Computed values

compound & symmetry & case & functional & remark & result \\
\hline
amorphous Si3N4 with 4.3 NH2 and 4.3 NH per nm², carrying the product of Mo(C6H6)2 → Mo(C6H6)* + C6H6 & - & reaction Mo(C6H6)* + H2 → Mo(H2)* + C6H6 (with the co-reactant's H-H bond parted), 1.16 nm² cell & rev-vdW-DF2//r²SCAN+rVV10 & not checked against measurements; its edge-sharing tetrahedra may be unusually reactive; one patch of a glass that a learned potential made; the precursor's own reaction is doubtful; the slab has a lower form & reaction energy to the fully separated products, referenced to the separated reactants 2.32 eV \\
reaction MoH(cyclo[CCHCHCHCH])(CO)3* → MoH(CO)3* + cyclo[CCHCHCHCH]* on Mo(110) & - & - & rev-vdW-DF2 & the barrier may be far too high, as the path may not begin at the reactant's lowest pose & d(Mo–C) at the transition state for the bond being cleaved 2.93 Å; magnitude of the TS imaginary frequency with the slab atoms held fixed 63 cm⁻¹; transition-state net Bader charge of the adsorbate -2.87 e; zero-point energy correction to the forward activation energy -0.02 eV \\
bare W(110) & - & tetrakis(dimethylamido)hafnium adsorbed on a full inhibitor layer of (dimethylamino)trimethylsilane (bound by SiMe3(NMe2) → SiC5H14N* + ½ H2; 2.0 per nm²), 1.48 nm² cell, gas at 10 Pa & transition-state theory on r²SCAN+rVV10 & not checked against measurements; with estimated vibrations & lg θ$_{eq}$ for molecular adsorption at 250 °C, with no reactions considered -9.4 \\
aqueous Si-Sn scission with HF as the etching species (SiH$_{2}$(OH)-SnH$_{3}$ cluster for SiGeSn) & - & 3 further explicit waters, etchant at 1 mol/L, an alternative to the lowest path found, direct path with no adduct & LC-ωPBE-D3(BJ)/SMD//B3LYP-D4 & this method missed its lab check & activation free energy at 25 °C (largest rise from the reactants or any earlier minimum) 65.0 kJ mol⁻¹ \\
Mo$_{3}$Si growth on the Si-terminated Mo$_{3}$Si(110) surface by thermal ALD with sequential pulses of Mo(N(CH$_{3}$)$_{2}$)4, SiHCl$_{3}$ and finally H$_{2}$ & - & doses: 10 Pa for 2 s then 100 Pa for 10 s then 100 Pa for 10 s, with 5 s purges & a mean-field microkinetic model on optB88-vdW//rev-vdW-DF2 (worse than guessing on published processes) & this model missed its lab check; growth from the precursor alone may be false; the model has no sink for the precursor's carbon, so any that stays limits growth; some by-products' volatility is assumed; saturation is unsure, as dense layers rebuild the surface; unlimited, CVD-like growth from an endless supply of gas, off the film's composition, with solid C favoured; the precursor alone deposits more if its residues can form a compound & net Mo loading per cycle at T = 200 °C 82 atoms/nm²; net Si loading per cycle at T = 200 °C 2.4 atoms/nm² \\
binding of the H$_{3}$SiO$_{4}$⁻ anion to [Mn(H$_{2}$O)$_{6}$]²⁺ yielding [Mn(H$_{3}$SiO$_{4}$)(H$_{2}$O)$_{5}$]⁺ + H$_{2}$O in water & - & ligand, in any protonation state: silicate & ωB97M-V/C-PCM//B3LYP-D4 with no outer waters & the same calculation in ωB97M-V/SMD missed its lab check & log stability constant (log₁₀ K) at 25 °C 15.6 \\
N$_{2}$H$_{4}$* dissociation into NH$_{2}$NH* + H* on the Rh(111) surface at an acac coverage of 1.3 nm⁻² & - & 1.57 nm² cell, acac: acetylacetonate & RPBE//rev-vdW-DF2 & not checked against measurements & reaction energy E$_{rxn}$, non-interacting separate adsorbates -0.14 eV \\
aqueous half-reaction [Ru(C2H7NO)(H2O)4]³⁺ + e⁻ ⇌ [Ru(C2H7NO)(H2O)4]²⁺ & - & ligand, in any protonation state: ethanolamine & ωB97M-V/SMD//B3LYP-D4 with no outer waters and a literature proton hydration energy & this method missed its lab check; the method's mean absolute error on like measurements is 0.49 V & E°_red (vs. SHE) 0.93 V \\
hydroxylated wurtzite ZnO(0001) (5.6 bridging OH/nm²) & - & surface O atom (bonded to 4 Zn; 2.1 Å below the surface's top heavy atom; one of 6 alike) & r²SCAN on r²SCAN+rVV10 geometries & the slab has an unscreened polarization field & Bader atomic charge q(O) in the electronic ground state -1.27 e; Bader charge of O with the core hole (hole charge included) -0.80 e \\
Pca21-phase HfO$_{2}$ doped with 3.12% Y and 3.12% Sc (cation-site basis) and containing 1.56% compensating O vacancies (O-site basis) & - & stress-free, one quasi-random Hf30YScO63 cell & r²SCAN+rVV10 & - & mean net Bader charge of Y 2.25 e; mean net Bader charge of Hf 2.73 e; mean net Bader charge of Sc 2.10 e; mean net Bader charge of O -1.37 e \\
gaseous Rh(O)H2⁻ & - & anion of: dihydridooxorhodium & ωB97M-V//ωB97X-D3(BJ) & - & ground-state spin multiplicity (2S + 1) 1 \\
hydrogenated amorphous silicon carbide (SiC:H) with 42% H (modelled as Si40C44H60) & - & one NO molecule, at one cell's bottleneck, in a ring of 9 Si and 9 C atoms, centred 1.74 Å from the nearest atom of the undisturbed glass, closest contact O to H 1.89 Å & r²SCAN+rVV10 & not checked against measurements; the glass is a bond-switching model; the search can miss sites where the gas takes an electron or reacts; for the intact gas, which may also react with the glass; the gas is partly an ion, which semilocal DFT favours; the barrier is only a lower bound for its path; a lower path may be missing & percolation barrier for permeation through the glass, measured from the free gas 1.26 eV; activation energy for diffusion, from the most stable site to the top of the easiest path through the glass 1.53 eV; change in the permeation barrier due to zero-point motion 0.05 eV \\
amorphous InGaZnO4 of low density (4.75 g/cm³) & - & O vacancy (charge +1; the missing O was bonded to 3 In; nearest metals In at 2.2 Å, In at 2.3 Å, In at 3.0 Å, Zn at 3.2 Å and In at 3.7 Å) & HSE06 on r²SCAN geometries & not checked against measurements; a learned potential made the glass; this form is never the stable one in HSE06 & standard deviation of the full EPR spectrum due to In, Ga and H hyperfine splittings 278.0 mT; standard deviation of the complete electron paramagnetic resonance line shape from hyperfine coupling to all indium, gallium and hydrogen nuclei but the single largest contributor 166.7 mT; spin-density participation ratio normalised to a cell of about 170 atoms 0.062 \\
α-cristobalite SiO2(101) with 4.9 single silanols per nm² & - & surface O atom (bonded to H and Si, and to Al of the adsorbate; donating an H bond to Cl; 0.2 Å above the adsorbate-free surface's top heavy atom; one of 2 alike) beside reacted Al2Cl6 (split into 2 × AlCl3 (on O)), coverage 0.61 per nm² & r²SCAN on r²SCAN+rVV10 geometries & other products may be lower & Bader atomic charge q(O) in the electronic ground state -1.58 e; Bader charge of O with the core hole (hole charge included) -0.95 e; spread of initial-state O 1s binding-energy shifts over like sites (maximum minus minimum) 0.26 eV \\
InAs & F$\bar{4}$3m & (111) ISF, under 2% compressive biaxial strain in the plane, repeated every 50 Å & HSE06 on r²SCAN geometries & not checked against measurements & computed band gap of the unfaulted crystal 0.422 eV \\
Lu4Ni13C4 & Cmmm & r2SCAN structure, axes c < a < b & HSE06 + Boltzmann transport with a constant mean free path & the same calculation in r2SCAN missed its lab check; a component's sign depends on the scattering that is assumed & ordinary low-field Hall coefficient R$_{H}$ for B ∥ a at 295 K (negative for electrons) -1.16 ×10⁻¹⁰ m³/C; ordinary R$_{H}$ at 295 K (H ∥ b, low-field limit, negative if electron-like) 3.78 ×10⁻¹⁰ m³/C; ordinary part of the weak-field Hall coefficient at 295 K for H//c (R$_{H}$ < 0 if electron-like) -0.973 ×10⁻¹⁰ m³/C; ordinary Hall coefficient R$_{0}$ in the weak-field limit at 295 K, averaged over directions (negative for electron-like carriers) 0.548 ×10⁻¹⁰ m³/C \\
isolated neutral Al–Ti diatomic system & - & lowest electronic state found, spin-unrestricted & scalar-relativistic r²SCAN & - & spin-squared expectation value ⟨S²⟩ at 0.45 Å 0.76; spin-squared expectation value ⟨S²⟩ at 0.5 Å 0.76; spin-squared expectation value ⟨S²⟩ at 0.6 Å 0.76; spin-squared expectation value ⟨S²⟩ at 0.7 Å 0.76; spin-squared expectation value ⟨S²⟩ at 0.8 Å 3.77; spin-squared expectation value ⟨S²⟩ at 0.9 Å 8.85 \\
gas-phase reaction Ta(N(CH3)2)5 → Ta(CH3NCH2)(N(CH3)2)3 + HN(CH3)2 & - & - & PBE0-D3(BJ) & not checked against measurements & heat of reaction, ΔH, at 298 K 92.1 kJ mol⁻¹; reaction entropy change, ΔS$_{r}$, at 298 K and 1 bar 204 J/(mol K) \\
amorphous phase of In-Ga-Zn-O with 1:1:4 cation stoichiometry & - & Zn atom (bonded to 4 O at 1.95 to 2.05 Å), defect-free, quenched sample 1 & LAK on r²SCAN geometries & such values missed their lab check; a learned potential made the glass & zinc-67 quadrupolar coupling C_Q 19.1 MHz \\
the aqueous conversion of [Zn(C3H5O3)(H2O)5]⁺ (octahedral, singlet, ligand bound by 1 carboxyl O, protonated at alcohol O) to [Zn(C3H5O3)(H2O)4]⁺ (octahedral, singlet, ligand bound by 1 alcohol OH and 1 carboxyl O, protonated at coordinated alcohol O) & - & balanced by liquid water; ligand, in any protonation state: L-lactate & PBE0-D3(BJ)/SMD//B3LYP-D4 with no outer waters & not checked against measurements & standard free energy change ΔG° at 25 °C -6.4 kJ mol⁻¹ \\
isolated slab with 4 metal-atom layers built from bulk Fm-3m ZrO$_{2}$ in the (111) orientation & - & bare, held to its symmetry & one-shot HSE06 on r²SCAN+rVV10 orbitals and geometries & this method missed its lab check; keeps its phase only while its symmetry is held; the k-mesh can miss a band edge & IE from the bulk valence band edge (two-face mean) 7.86 eV \\
gaseous Fe(PF3) & - & name: (trifluorophosphine)iron & ωB97X-D3(BJ) & a ground state's spin is unsure & Fe–P interatomic distance 2.230 Å \\
F-doped silicon oxide (SiOF) with 7 at.% F (amorphous Si$_{36}$F$_{8}$O$_{68}$ model) & - & reaction Si-O + H2O → Si-OH + H-O of one molecule with one Si-O bond, at one 1.62 Å bond picked as typical, with the attacked Si bonded to 4 O, and the leaving O to 2 Si at an angle of 135° to the bond, before the molecule comes & r²SCAN+rVV10 & the glass is a bond-switching model & net Bader charge of the silicon atom under attack 3.26 e; AIM charge on the departing oxygen atom -1.63 e \\
SiO$_{2}$ film on the Si(001) substrate & - & O atom (bonded to 2 Si at 1.63 to 1.65 Å with an angle of 136°; 2.8 Å from the defect's centre; 1.9 Å into the amorphous SiO2 from the interface) at a Si dangling bond (backed by three O) with added SH (charge 0; 3.3 Å into the amorphous SiO2 from the interface) in a stack & HSE06 ΔSCF & atoms' shifts narrowly missed their lab check; one small model of the interface & O 1s BE shift vs. the same atom without the defect 0.19 eV \\
CH$_{2}$NH$_{2}$ adsorbed on the (10$\bar{1}$2) facet of NbSi$_{2}$ with Si as the terminating layer & - & - & optB88-vdW//rev-vdW-DF2 & the same calculation in rev-vdW-DF2 missed its lab check & formation energy E$_{f}$ with respect to gaseous CH$_{4}$, NH$_{3}$ and H$_{2}$ 0.10 eV \\
an isolated pair of neutral P and S atoms & - & lowest electronic state found, head-on collision, by centre-of-mass energy & scalar-relativistic PBE0 & not checked against measurements & minimum approach distance at an energy of 1 eV 1.490 Å; minimum approach distance at an energy of 3 eV 1.443 Å; minimum approach distance at an energy of 10 eV 1.332 Å; minimum approach distance at an energy of 30 eV 1.164 Å; minimum approach distance at an energy of 100 eV 0.901 Å; minimum approach distance at an energy of 300 eV 0.638 Å \\
H$_{3}$O⁺-assisted Ge–O bond scission of Ge(OH)$_{3}$-OH by aqueous HF & - & 3 further explicit waters, etchant at 1 mol/L, its parts already together, associative path & PBE0-D3(BJ)/SMD//B3LYP-D4 & this method missed its lab check & product-complex free energy at 25 °C, referenced to the free reactants 11.1 kJ mol⁻¹ \\
CuPtAsS$_{2}$ & Cmc2$_{1}$ & r2SCAN structure, axes a < c < b & r²SCAN + spin-orbit coupling + Boltzmann transport with a constant mean free path & the same calculation in r2SCAN missed its lab check; its Fermi surface is small, so slight doping could change this greatly; it has a gap, or nearly one, in some functional, so may be no metal & n$_{H}$(295 K) from the magnitude of the mean Hall coefficient 0.0258 ×10²² cm⁻³; Hall mobility μ$_{H}$ at 295 K per nanometer of mean free path 4.95 cm²/(V s) \\
a-HfO$_{2}$/a-InGaZn$_{4}$O$_{7}$ interface with a nearby oxygen vacancy & - & 5.5 Å into the amorphous HfO2 from interface 2, total charge +2, reaction: H in the O vacancy + H on a nearby anion → the vacancy + H2 & r²SCAN + transition-state theory with a kT/h prefactor & one path at one site in one model; the H2 is bound to the site; more than one step, with one saddle converged; not checked against measurements & log10 of the ZPE-corrected reverse rate constant in s⁻¹ at 125 °C 9.3; log10 of the ZPE-corrected reverse rate constant in s⁻¹ at 400 °C 11.0 \\
H$_{2}$O* → OH* + H* on O-precovered, Al-terminated RuAl(100) (20.5 O/nm²) & - & 1.07 nm² cell & rev-vdW-DF2 & the layer has a lower arrangement that the search missed; the barrier may be too high, as the path starts above the reactants' lowest state; the surface itself rearranges; the layer rearranges into a higher form than its reference, and a lower one may exist; may include a further rebuilding of the surface & d(O–H) at the transition state for the bond being cleaved 1.22 Å; magnitude of the TS imaginary frequency with the slab atoms held fixed 913 cm⁻¹; transition-state net Bader charge of the adsorbate -1.09 e; zero-point energy correction to the forward activation energy -0.16 eV \\
an isolated pair of neutral Y and Hf atoms & - & lowest electronic state found, relative to the separate atoms & scalar-relativistic MP2 & not checked against measurements; lacks spin-orbit coupling, which matters here; far from CCSD(T), as second order isn't enough & interaction energy ΔE$_{int}$ at 1.6 Å 14.12 eV \\
LaOsSi$_{3}$ & I4mm & r2SCAN structure & GGA-PBEsol & - & (ρ₀λ)_a, constant mean free path 22.4 ×10⁻¹⁶ Ω m²; ρ₀λ product along c (constant mean free path approximation) 12.3 ×10⁻¹⁶ Ω m²; constant-mean-free-path ρλ (harmonic mean over the three principal axes) 17.6 ×10⁻¹⁶ Ω m² \\